Task: estimate the LDA result for Fe9Pt2Co (space group P4/mmm).
Answer: electronic DOS in a window of about ±0.4 eV centered on the Fermi energy 0.976 states/eV per atom, spin polarisation in the vicinity of the Fermi level -37.03 % and maximum site-projected spin moment 2.740 Bohr magnetons

Task: estimate the PBEsol result for ZrTi2N3 (space group P-3m1).
Answer: electronic DOS in a window of about ±0.2 eV centered on the Fermi energy 0.355 states/eV per atom

Task: estimate the Stillinger-Weber (force field) result for ordered HgSe0.5Te0.5 (space group P3m1) ([11-20] axis strained uniaxially by +1%).
Answer: lowest zone-centre optic mode frequency (negative when imaginary) 41.03 cm-1

Q: What does rVV10 give for Ga2B2N3As (space group Pmm2)?
A: The crystal density is 3.896 g/cc, the average nearest-neighbor distance is 1.728 Å, the lattice parameter a is 3.102 Å, the lattice parameter b is 7.036 Å, the c-axis length is 5.429 Å and the mean bond length between the Ga site and its 3 nearest neighbours is 1.800 Å.

Q: What does HSEsol give for a 2D slab of Cu2WS2Se2 (biaxial in-plane strain ε = +0.8%)?
A: The calculated direct band gap is 2.620 eV.

Q: What does SevenNet-0 (machine-learned potential) give for ordered SrHf0.5Ti0.5O3 (space group Amm2) (strained +1.5% in shear between [001] and [100])?
A: The total energy per atom referenced to zero strain is 0.692 meV per atom and the shearing stress is 1.098 GPa.

Task: estimate the PW91 result for AgP2 (space group P21/c) (remark: without LO-TO splitting).
Answer: highest-frequency Γ mode without LO–TO splitting 458 cm-1

Task: estimate the PBE result for ScSr2BiO6 (space group Imm2).
Answer: average volume per atom 14.4 A^3/atom

Task: estimate the r2SCAN+rVV10 result for NbSSe (space group P63mc) (P = 1 GPa).
Answer: electronic DOS in a window of about ±0.2 eV centered on the Fermi energy 0.911 states/eV per atom

Task: estimate the HSE06 result for a sheet of InTe (on the lattice of InSe).
Answer: calculated direct band gap 2.542 eV

Q: What does r2SCAN give for BaSrSbCl (space group P4/mmm)?
A: The average volume per atom is 37.2 A^3/atom.

Q: What does PBE0@PBE give for Zn2As2O7 (space group C2/m)?
A: The calculated direct band gap is 4.915 eV.

Task: estimate the PET-OMAD-S (machine-learned potential) result for KAgO (space group I4/mmm).
Answer: G_VRH 12.69 GPa, E_VRH 33.50 GPa, c11 54.90 GPa, c12 26.29 GPa, c13 15.66 GPa and c33 54.86 GPa

Task: estimate the LDA result for TiCo2Al (space group P4/mmm) ([001] axis strained uniaxially by -1.6%).
Answer: average volume per atom 11.5 A^3/atom

Q: What does PET-OMAD-S (machine-learned potential) give for AlB7N8 (space group P-6m2) (remark: doubtful: it includes the strain energy of another functional's geometry)?
A: The ΔE_f is -0.90 eV/atom.

Q: What does PBE+D3(BJ) give for Mg2AsI (space group R3m) (-3% (0001) biaxial strain)?
A: The calculated direct band gap is 0.827 eV.